First-principles data

Q: What does r²SCAN give for InHf<sub>6</sub>N<sub>4</sub> [R-3m] (NM calculation)?
A: The cell volume per atom is 14.5 Å3/atom.